DFT results

Calculations on indium cluster containing 2 atoms, supported on copper(111) (most stable structure located, not reacted with the substrate) with r2SCAN+rVV10 (remark: this method missed its lab check) yield a cluster binding energy per atom vs. separated adatoms on the surface (positive = bound) of 0.00 eV, an energy cost of splitting off one atom as an isolated adatom of 0.00 eV and a cluster binding energy per atom with respect to atoms in vacuum (> 0 if bound) of 2.92 eV. Calculations on a 6-atom Ni cluster adsorbed on Si(111) whose top Si atoms each carry one CH$_{3}$ (most stable structure located, not reacted with the substrate) with HSE06+D3(BJ)//r2SCAN+rVV10 (remark: the same calculation in r2SCAN+rVV10 missed its lab check; an atom lies within the surface; may include a change of the surface itself; includes the cost of raising sunken adatoms to the surface; a larger cell may hold a lower, longer shape; rests on an intact structure that is metastable against reacting with the surface; the flat form isn't level) yield a cluster binding energy per atom vs. separated adatoms on the surface (positive = bound) of -0.25 eV. With GGA-PBEsol, we obtain for a 5-atom Ru cluster on TiN(111), with a full layer of O in the places of the next N, and H on one O in three (most stable structure located, not reacted with the substrate) (remark: the same calculation in r2SCAN+rVV10 missed its lab check; rests on an intact structure that is metastable against reacting with the surface; an idealized termination) a cluster binding energy per atom vs. separated adatoms on the surface (positive = bound) of 1.80 eV, an energy cost of splitting off one atom as an isolated adatom of 3.22 eV, an E/atom above the bulk metal of 3.18 eV, a cluster binding energy per atom with respect to atoms in vacuum (> 0 if bound) of 4.59 eV and a fragmentation energy into adsorbed clusters of 3 and 2 atoms of 5.07 eV. Calculations on ruthenium cluster (n = 5) on a bare WC(0001) substrate with an tungsten-terminated surface (most stable structure located, not reacted with the substrate) with GGA-PBEsol (remark: the same calculation in r2SCAN+rVV10 missed its lab check) yield a cluster binding energy per atom vs. separated adatoms on the surface (positive = bound) of 0.35 eV, an E/atom above the bulk metal of 0.39 eV, a cluster binding energy per atom with respect to atoms in vacuum (> 0 if bound) of 7.37 eV and a fragmentation energy into adsorbed clusters of 3 and 2 atoms of 0.88 eV. With GGA-PBEsol, we obtain for Cu5/MoS$_{2}$ monolayer, freestanding, with 1 in 16 top S atoms vacant (most stable structure located, not reacted with the substrate) (remark: the same calculation in r2SCAN+rVV10 missed its lab check; each separated part has a vacancy of its own) a cluster binding energy per atom vs. separated adatoms on the surface (positive = bound) of -0.28 eV, an energy cost of splitting off one atom as an isolated adatom of -0.62 eV and a fragmentation energy into adsorbed clusters of 3 and 2 atoms of 0.13 eV. With r2SCAN+rVV10, we obtain for aluminum cluster containing 4 atoms, supported on ruthenium(0001) (most stable structure located, not reacted with the substrate) (remark: this method missed its lab check; a larger cell may hold a lower, longer shape) a cluster binding energy per atom vs. separated adatoms on the surface (positive = bound) of 0.15 eV, an energy cost of splitting off one atom as an isolated adatom of 0.13 eV, an E/atom above the bulk metal of -0.92 eV, a cluster binding energy per atom with respect to atoms in vacuum (> 0 if bound) of 4.66 eV and a fragmentation energy into adsorbed clusters of 2 and 2 atoms of 0.67 eV. Calculations on Ir_6 on clean α-Al$_{2}$O$_{3}$(0001) (most stable structure located, not reacted with the substrate) with rev-vdW-DF2 (remark: the same calculation in r2SCAN+rVV10 missed its lab check) yield a cluster binding energy per atom vs. separated adatoms on the surface (positive = bound) of 2.86 eV, an energy cost of splitting off one atom as an isolated adatom of 3.93 eV, an E/atom above the bulk metal of 2.50 eV, a cluster binding energy per atom with respect to atoms in vacuum (> 0 if bound) of 5.21 eV, a fragmentation energy into adsorbed clusters of 4 and 2 atoms of 3.91 eV and a fragmentation energy into adsorbed clusters of 3 and 3 atoms of 4.44 eV. Calculations on tin cluster containing 3 atoms, supported on tungsten(110) (most stable structure located, not reacted with the substrate) with r2SCAN+rVV10 (remark: this method missed its lab check) yield a cluster binding energy per atom vs. separated adatoms on the surface (positive = bound) of 0.14 eV, an energy cost of splitting off one atom as an isolated adatom of 0.18 eV and a cluster binding energy per atom with respect to atoms in vacuum (> 0 if bound) of 4.83 eV. With GGA-PBEsol, we obtain for Ag_4/Ge(100)-p(2×2), clean, asymmetric dimers (most stable structure located, not reacted with the substrate) (remark: the same calculation in r2SCAN+rVV10 missed its lab check; may include a change of the surface itself) a cluster binding energy per atom vs. separated adatoms on the surface (positive = bound) of 0.50 eV. With rev-vdW-DF2, we obtain for Cu_4 on the (101) surface of α-cristobalite SiO$_{2}$ bearing 4.9 Cl atoms per nm² (most stable structure located, not reacted with the substrate) (remark: the same calculation in r2SCAN+rVV10 missed its lab check; rests on an intact structure that is metastable against reacting with the surface; the flat form isn't level) a cluster binding energy per atom vs. separated adatoms on the surface (positive = bound) of 1.59 eV, an energy cost of splitting off one atom as an isolated adatom of 2.43 eV, an E/atom above the bulk metal of 1.82 eV, a cluster binding energy per atom with respect to atoms in vacuum (> 0 if bound) of 1.77 eV and a fragmentation energy into adsorbed clusters of 2 and 2 atoms of 1.31 eV. Calculations on W_6 cluster on monolayer WSe$_{2}$ (most stable structure located, not reacted with the substrate) with HSE06+D3(BJ)//r2SCAN+rVV10 (remark: the same calculation in r2SCAN+rVV10 missed its lab check; rests on an intact structure that is metastable against reacting with the surface) yield a cluster binding energy per atom vs. separated adatoms on the surface (positive = bound) of 3.39 eV and a fragmentation energy into adsorbed clusters of 4 and 2 atoms of 6.48 eV. Calculations on a 2-atom Mo cluster on bare NiSi(010), in the setting Pnma, whose b is the shortest axis (energetically lowest form found, including reactive binding to the surface) with r2SCAN+rVV10 (remark: this method missed its lab check; may include a change of the surface itself; it reacts with the surface, and a lower structure may well be missing; the thin slab distorts; the surface is metastable, as it has a lower form) yield a cluster binding energy per atom vs. separated adatoms on the surface (positive = bound) of 0.12 eV, an E/atom above the bulk metal of 0.60 eV and a cluster binding energy per atom with respect to atoms in vacuum (> 0 if bound) of 5.38 eV. Calculations on a 2-atom Cu cluster on bare GaAs(110) (lowest form found, unreacted with the surface) with GGA-PBEsol (remark: the same calculation in r2SCAN+rVV10 missed its lab check; an atom lies within the surface; a cluster reacted with the surface in this method) yield a cluster binding energy per atom vs. separated adatoms on the surface (positive = bound) of 0.55 eV, an energy cost of splitting off one atom as an isolated adatom of 1.09 eV, an E/atom above the bulk metal of 1.03 eV and a cluster binding energy per atom with respect to atoms in vacuum (> 0 if bound) of 3.05 eV. With GGA-PBEsol, we obtain for ruthenium cluster containing 6 atoms, supported on silver(111) (most stable structure located, not reacted with the substrate) (remark: the same calculation in r2SCAN+rVV10 missed its lab check; the program warned about an electronic state) a cluster binding energy per atom vs. separated adatoms on the surface (positive = bound) of 2.45 eV, an energy cost of splitting off one atom as an isolated adatom of 3.41 eV, an E/atom above the bulk metal of 2.27 eV, a cluster binding energy per atom with respect to atoms in vacuum (> 0 if bound) of 5.50 eV, a fragmentation energy into adsorbed clusters of 4 and 2 atoms of 3.67 eV and a fragmentation energy into adsorbed clusters of 3 and 3 atoms of 4.24 eV. Calculations on W2 cluster adsorbed on clean TiC(100) (most stable structure located, not reacted with the substrate) with RPBE (remark: the same calculation in r2SCAN+rVV10 missed its lab check) yield a cluster binding energy per atom vs. separated adatoms on the surface (positive = bound) of 0.22 eV, an energy cost of splitting off one atom as an isolated adatom of 0.44 eV, an E/atom above the bulk metal of 2.85 eV and a cluster binding energy per atom with respect to atoms in vacuum (> 0 if bound) of 4.81 eV. With GGA-PBEsol, we obtain for Rh_3 cluster on monolayer MoTe$_{2}$ (most stable structure located, not reacted with the substrate) (remark: the same calculation in r2SCAN+rVV10 missed its lab check; rests on an intact structure that is metastable against reacting with the surface) a cluster binding energy per atom vs. separated adatoms on the surface (positive = bound) of 0.39 eV, an E/atom above the bulk metal of 2.35 eV and a cluster binding energy per atom with respect to atoms in vacuum (> 0 if bound) of 4.32 eV.